Simulation summary

Task: estimate the the study of a defect (r2SCAN, against HSE06's band edges) result for antimony incorporated on the selenium sublattice in TeSeO4 in Ima2.
Answer: ΔH_f of the defect at E_F = E_VBM + E_g/2 in its most favorable growth limit 0.54 eV

Task: estimate the the study of a defect (r2SCAN+rVV10, against HSE06's band edges) result for germanium incorporated on the selenium sublattice in Cd2HgSe3 in Cc.
Answer: ΔH_f of the defect at E_F = E_VBM + E_g/2 in its most favorable growth limit 1.71 eV and defect formation energy E_f (most stable site, E_F at mid-gap, growth conditions favoring the defect) 1.71 eV

Q: What does the study of a defect (r2SCAN, against HSE06's band edges, with one trapped carrier's self-interaction removed) give for lithium at an interstitial site in SrBa3Si8O8N8 in P1?
A: The ΔH_f of the defect at E_F = E_VBM + E_g/2 in its most favorable growth limit is 0.42 eV and the midgap interstitial formation energy E_form relative to the elemental phase is -0.73 eV.

Task: estimate the the study of a defect (r2SCAN, against HSE06's band edges) result for ruthenium incorporated on the titanium sublattice in SnTi9O20 in C2/m.
Answer: ΔH_f of the defect at E_F = E_VBM + E_g/2 in its most favorable growth limit 0.25 eV